Computed values

Calculations on KLi2SnF8 (P-1) with r²SCAN yield a formation enthalpy of -2.73 eV/atom.